DFT results

crystal & symmetry & system & theory & D(E) averaged from about 0.4 eV below to about 0.4 eV above E_F [states/eV per atom] \\
\hline
WNbTe4 & P-3m1 & bismuth at the tungsten position, 1 in 6 & HSE06 & 0.461 \\
Co2La2Si & R-3m & - & TM & 1.077 \\